Simulation summary

r²SCAN with semicore states run on amorphous Ga2O3, O atom (bonded to 3 Ga at 1.82 to 1.93 Å), defect-free, quenched sample 6 (remark: such values missed their lab check; a learned potential made the glass) finished: nuclear quadrupole coupling constant C_Q of ¹⁷O = 6.15 MHz
harmonic transition-state theory on rev-vdW-DF2 run on loss of one H atom from adsorbed (CH3)3CNH2 to the Ru(0001) surface, leaving CH3C(CH2)(CH3)NH2* and H*, at a NH precoverage of 7.9 per nm², A = 1.02 nm² (remark: this method missed its lab check on clean surfaces' barriers; any barrier to entering the layer is left out; may be too fast, as any rise to the separated fragments isn't counted) finished: log10(sr) at 300 °C, with sr the reactive sticking coefficient without blocking by the layer = -4.9
LAK ΔSCF on r²SCAN geometries run on non-crystalline In–Ga–Zn oxide with [In]:[Ga]:[Zn] = 2:1:2, In atom (with a share of the trapped electrons; neighbours O at 2.15, 2.18, 2.26, 2.28 and 2.41 Å; nearest metal In at 2.98 Å; 2.29 Å from the defect) at an O vacancy holding one H (charge -1; as H on metal; the missing O was bonded to 3 In and 1 Zn; nearest metals In at 1.8 Å, In at 2.2 Å, Zn at 2.2 Å, In at 2.3 Å and Zn at 3.7 Å) (remark: not checked against measurements; a learned potential made the glass; it may ionize in a larger cell; metals trap two of the electrons, and in HSE06 such forms are almost never as stable as charge +1; without the cell's charged background, about 0.2 eV higher per unit of positive charge) finished: In 3d binding energy relative to the average for indium in the defect-free film = -0.31 eV
DFT (r2SCAN) run on Zr at the Σ19 (331) symmetric tilt boundary about the [1-10] axis in fcc Cu, substitutional at the most compressed Cu site, one solute per 1.11 nm² (remark: this method missed its lab check) finished: solute segregation energy, referenced to a substitutional site in bulk Cu (negative values favour segregation) = 0.22 eV
harmonic transition-state theory on r²SCAN+rVV10//rev-vdW-DF2 run on the reaction cyclo[CH(SiI3)CHCHCHCH]* → cyclo[CH(SiI2)CHCHCHCH]* + I* on Si-terminated Mo5Si3(110) (remark: the same calculation in rev-vdW-DF2 missed its lab check on barriers; an earlier saddle may be higher) finished: log₁₀ of the forward rate constant kf (s⁻¹) at 200 °C = 7.6, log₁₀ of the forward rate constant kf (s⁻¹) at 300 °C = 8.6, log₁₀ of the forward rate constant kf (s⁻¹) at 400 °C = 9.3, log10 of the reverse rate constant in s⁻¹ at 300 °C, per site at unit coverages = -7.6, base-10 logarithm of the reactive sticking coefficient at 300 °C = 0.0
hybrid DFT (HSE06) run on wurtzite GaN in P6_3mc, defect pair of magnesium at the gallium position and a gallium-site vacancy (Mg_Ga–V_Ga), total magnetic moment 2 μB for q = 0 and 3 μB for q = -1, metastable configuration at q = 0 (remark: may be a broken-symmetry spin state; the spin is unsure; such values missed their lab check) finished: full width at half maximum of the emission band at 0 K for hole capture at charge -1 = 0.38 eV
DD-PBE0 on HSE06 geometries run on 3C-SiC, defect pair of phosphorus at the silicon position and a silicon-site vacancy (P_Si–V_Si), 3C polytype, charge -1, spin 1, about Cs symmetry, nucleus: C with 3 Si at 1.82 to 1.83 Å, 3.32 Å from the atom with the most spin finished: isotropic ¹³C hyperfine coupling constant = 60.2 MHz, dipolar ¹³C hyperfine coupling constant T (A∥ = a_iso + 2T) = 22.0 MHz, N↑ − N↓ in the atom's Voronoi cell = 0.503 electrons
r²SCAN on HSE06 geometries run on A-La2O3, defect pair of strontium at the lanthanum position and the hydrogen interstitial (Sr_La–H_i), charge -1, spin 1/2, about Cs symmetry, nucleus: La with 7 O at 2.35 to 2.74 Å, 4.84 Å from the atom with the most spin, mean of 2 alike (remark: this charge is never the stable one; the isotropic part lacks core polarization) finished: isotropic hyperfine constant a_iso of ¹³⁹La = 23.3 MHz, lanthanum-139 axial hyperfine parameter b (with A∥ = a + 2b) = 3.52 MHz
hybrid DFT (HSE06) run on Al vacancy near the interface of Al0.5Ga0.5N strained in-plane to the GaN(0001) lattice, 6.0 Å from interface 2 into the Al0.5Ga0.5N facing the N-polar (000-1) face of GaN, bonded to 4 N (remark: one site in one model; this method missed its lab check; includes rebonding) finished: position of the vertical -2 → -3 level above the top of the valence band of GaN = 2.73 eV, lattice relaxation energy following the vertical -2 → -3 transition = 0.83 eV, position of the vertical -3 → -2 level above the top of the valence band of GaN = 1.30 eV, lattice relaxation energy following the vertical -3 → -2 transition = 0.60 eV, 1D configuration coordinate offset ΔQ, charge states -2/-3 = 2.3 amu^½ Å
DD-PBE0 on HSE06 geometries run on monoclinic HfO2, bromine at the oxygen position (Br_O), charge +2, spin 1/2, on the O site with 3 Hf at a mean 2.08 Å, about C1 symmetry, nucleus: O with 4 Hf at 2.17 to 2.28 Å, 4.89 Å from the atom with the most spin (remark: this charge is never the stable one) finished: ¹⁷O A_iso = -7.05 MHz, ¹⁷O anisotropic HFCC A_aniso (A∥ = A_iso + 2A_aniso) = -4.39 MHz, oxygen-17 quadrupole coupling constant (QCC) = -0.67 MHz, N↑ − N↓ in the atom's Voronoi cell = 0.027 electrons
rev-vdW-DF2 run on AlF2 adsorbed on Rh(100) finished: net Bader charge of the adsorbate = 0.48 e, adsorbate-induced work function change, one adsorbate per 1.16 nm² = 0.66 eV, highest-frequency harmonic mode of the adsorbate = 799 1/cm
DFT (r2SCAN) run on WC in P-6m2, WC-type phase, hydrostatically compressed to 4 GPa, then stretched along [2-1-10], other stresses kept at their preload values, stress and strain measured from the preloaded state finished: shortest W–C bond length at peak stress among bonds present in the unstrained crystal = 2.13 Å, longest W-C distance at maximum stress among pairs that are neighbours in the undeformed lattice = 2.37 Å
LAK on r²SCAN geometries run on amorphous In-Ga-O with In:Ga = 2:1, Ga atom (bonded to 4 O; 3.18 Å from the defect) at interstitial H (charge -1; as H on metal; nearest metals In at 1.9 Å, In at 2.0 Å, In at 2.3 Å, Ga at 3.2 Å and In at 3.3 Å) (remark: such values missed their lab check; a learned potential made the glass; usually not the lowest form at this charge) finished: ⁷¹Ga C_Q = 12.8 MHz
rev-vdW-DF2 run on adsorbed CH3CHCHC on the Al/Cu-terminated (001) facet of the η2 phase of CuAl (lattice parameters a > c > b) (remark: this method missed its lab check) finished: ΔE_form (ref. CH4(g) and H2(g)) = 4.37 eV
PBEsol ΔSCF on r²SCAN+rVV10 geometries run on fluorinated (111) face of bixbyite-structured In2O3 carrying 3.4 bridging fluorine atoms per square nanometer, F atom (in C5HF6O2; bonded to C; one of 6 alike) of reacted hexafluoroacetylacetone (enol) (split into C5HF6O2 (on In) and H (on O)), surface concentration Γ = 0.56 nm⁻² (remark: not checked against measurements; other products may be lower) finished: core-level F 1s binding-energy shift relative to F bonded to C in gaseous Hhfac, a mean over 6 such atoms = -0.95 eV
r²SCAN+rVV10 run on SiO2(101) (α-cristobalite, 4.9 single silanols/nm²), band of the antisymmetric Ti-Cl stretch of Cl bonded to Ti (mixed with the bend of OH bonded to Hf and Ti; Hf-O stretch of OH bonded to Hf and Ti; the higher in wavenumber of 2 such; one mode per cell) at the reacting site after the step Hf-O-H* + TiCl4 → Hf-O-TiCl3* + HCl (earlier: HfCl4 binds at O-H and loses Cl as HCl, then H2O replaces the grafted group's Cl with OH, releasing HCl (three times)), simulation cell of 1.6 nm² (remark: such values missed their lab check in r2SCAN+rVV10; the product may have lower forms) finished: harmonic vibrational wavenumber ν̃ = 498 1/cm
HISS run on interstitial O near the a-SiO2/a-InGaZnO4 interface, 4.7 Å into the amorphous InGaZnO4 from interface 1, bonded to 1 In + 1 O + 1 Zn at charge +2, bonded to 1 Ga + 1 In + 1 Zn at charge -2, Fermi level at the VBM of amorphous InGaZnO4, against O2 molecules (remark: one site in one model; not converged with the cell's size; not checked against measurements) finished: ΔHf (q = +2) = -2.38 eV, ΔHf (q = -1) = 4.21 eV, ΔHf (q = -2) = 6.00 eV
r²SCAN+rVV10 + transition-state theory with a kT/h prefactor run on interface model 3 of SiO2 on Si(001), Si dangling bond (backed by three Si, a centre of the Pb family) near the interface, 0.9 Å into the Si from interface 1, total charge 0, reaction: Si-H + H2O → Si-OH + H2 (remark: one path at one site in one model; the reactants have a lower arrangement; not checked against measurements) finished: log10 of the ZPE-corrected forward rate constant in s⁻¹ at 125 °C = -1.1, log10 of the ZPE-corrected forward rate constant in s⁻¹ at 400 °C = 4.8
rev-vdW-DF2 run on bare tetragonal SrTiO3(001), TiO2-ended, ordered monolayer of the carboxylic acid C11H5F17O2 (R-COOH → RCOO* + H*, R = 1H,1H,2H,2H-perfluorodecyl, H* on a surface anion), 1.65 molecules per nm², 1 per cell (remark: this kind of calculation missed its lab check) finished: coating thickness t (highest atom of the surface before coating to highest atom of the monolayer, H ignored) = 8.5 Å
rev-vdW-DF2//r²SCAN+rVV10 run on CO precursor or reactant on an unpassivated monoclinic ZrO2(001) surface, adsorbed as the whole molecule, 0.93 per square nanometre (remark: the surface is metastable, as it has a lower form; a bond of the surface opens) finished: electronic adsorption energy ΔE_ads, exothermic negative = -1.12 eV
harmonic transition-state theory on rev-vdW-DF2 run on SiHCH2CHCH2* → CH2CHCH2* + SiH* on Co/Si-terminated CoSi2(110) (remark: this method missed its lab check on barriers) finished: log10 of the reverse rate constant in s⁻¹ at 300 °C, per site at unit coverages = 4.0
DFT (r2SCAN) run on non-crystalline In–Ga–Zn oxide with [In]:[Ga]:[Zn] = 5:1:3, Zn atom (bonded to 4 O; 3.37 Å from the defect) at interstitial H (charge -1; as H on metal; nearest metals In at 1.8 Å, In at 1.9 Å, Zn at 2.7 Å, Zn at 3.4 Å and In at 3.4 Å) (remark: such values missed their lab check; a learned potential made the glass; usually not the lowest form at this charge; includes a lasting rearrangement of the glass) finished: ⁶⁷Zn NQCC (C_Q) = -22.1 MHz, asymmetry parameter η of the electric field gradient tensor = 0.74
optB86b-vdW run on a bilayer of GaSe-type GaInSe2 (Se-Ga-In-Se from the bottom) on GaSe-type GaInSe2 (Se-In-Ga-Se from the bottom) in AbbA BaaB stacking, sites lettered from the bottom, anions in capitals (remark: not checked against measurements; sensitive to the choice of valence shells) finished: distance from the top atomic plane of the lower layer to the bottom atomic plane of the upper layer = 3.191 Å
DFT (r2SCAN) run on lanthanum on hafnium's site in a stack of monoclinic HfO2(010) sandwiched between TiN(001) electrodes with 7.5 more oxygen atoms per nm², N = 9.4×10¹³ cm⁻², m-HfO2 site coordinated to 7 O, 5.7 Å from the electrode's outermost plane at interface 1 (remark: one site in one model) finished: q at EF of the electrode = -1 e, defect-induced gain in Bader electrons of the electrode = -0.32, Bader effective charge of the La atom (negative = electrons gained) = 2.13 e, d(La–O), shortest bond of the La atom = 2.220 Å
r²SCAN on HSE06 geometries run on theta-Al2O3, defect pair of hafnium at the aluminum position and an oxygen-site vacancy (Hf_Al–V_O), charge 0, spin 1/2, on the Al site with 6 O at a mean 1.93 Å and the O site with 3 Al at a mean 1.79 Å, about Cs symmetry, nucleus: O with 3 Al at 1.79 to 2.03 Å and 1 Hf at 2.15 Å, 2.15 Å from the atom with the most spin, mean of 2 alike (remark: in a test radical the isotropic part was over 25% off the all-electron value) finished: ¹⁷O A_iso = -3.35 MHz, ¹⁷O anisotropic HFCC A_aniso (A∥ = A_iso + 2A_aniso) = -2.18 MHz
binary-encounter-Bethe (BEB) theory on G0W0 levels//ωB97X-D3(BJ) run on gaseous Ag(Me-amd), name: (N,N'-dimethylacetamidinato)silver (remark: not checked against measurements) finished: total ionization cross section at an incident electron energy of 8 eV = 0.236 Å², total ionization cross section at an incident electron energy of 10 eV = 0.993 Å², total ionization cross section at an incident electron energy of 12 eV = 2.09 Å², total ionization cross section at an incident electron energy of 15 eV = 4.64 Å², total ionization cross section at an incident electron energy of 20 eV = 9.68 Å², total ionization cross section at an incident electron energy of 30 eV = 16.6 Å²
DFT (r2SCAN) run on TaN in P-6m2, dissolved Sb, rich limits set by the pure elements or spontaneous vacancies, ignoring other compounds (remark: this method missed its lab check; this route is in doubt) finished: Q (V_N mechanism, equilibrium, Ta-rich, from the most stable site) = 9.30 eV, equilibrium activation energy Q for diffusion via N vacancies in the N-rich limit, measured from its lowest-energy site = 17.26 eV
DFT (r2SCAN) run on sinoite (Si2N2O), titanium at the silicon position (Ti_Si), total magnetization (μB): 0 for q = 0, 1 for q = -1 finished: mass-weighted lattice relaxation ΔQ between the 0 and -1 charge states = 1.68 amu^½ Å, largest atom displacement on changing charge state, 0/-1 = 0.22 Å
LAK on r²SCAN geometries run on amorphous In-Ga-Zn oxide (In:Ga:Zn = 2:3:1), O atom (bonded to 2 In, 1 Ga and 1 Zn; 3.59 Å from the defect) (the higher in coupling of 2 such) at an O vacancy holding two H (charge +2; as one H on metal and a hydroxyl; the missing O was bonded to 1 In and 2 Ga; nearest metals Ga at 1.9 Å, In at 2.1 Å, Ga at 2.5 Å, In at 3.1 Å and Ga at 3.5 Å) (remark: such values missed their lab check; a learned potential made the glass; the sign means little, as η is near 1) finished: nuclear quadrupole coupling constant C_Q of ¹⁷O = -2.56 MHz
TASK run on O vacancy decorated with 2 H atoms near the amorphous HfO2/amorphous SiO2 interface, z = 1.2 Å into amorphous HfO2, with z = 0 at interface 1 (remark: one site in one model; the same calculation in HSE06 missed its lab check) finished: (+2/0) charge transition level above the VBM of amorphous HfO2 = 2.80 eV
ωB97M-V/SMD//B3LYP-D4 run on first intermediate in the aqueous cleavage of the Ge-O bond of Ge(OH)3-OGe(OH)3 (a cluster model of GeO2) by water, 2 further explicit waters, in pure water, associative path; at this point: adduct finished: WBI of the Ge–O bond to the leaving group = 0.71, IAO-derived charge of the germanium center = 1.74 e, q_IAO(leaving O) = -0.94 e
RPBE run on interstitial C at the coincidence interface of Si-terminated CoSi2(111) with Ta-terminated WC-type TaN(0001), one solute atom per 0.86 nm², matched at 7:12 surface cells, rotated by 10.9°, TaN strained by -2.2% and -2.2% (remark: not checked against measurements; an idealized interface, with no sites tried inside the TaN; it's nearly two separate defects in one place) finished: segregation energy from its most stable form, which pushes one Co off its site into an interstice, in bulk CoSi2 (negative if bound) (most stable site) = -1.81 eV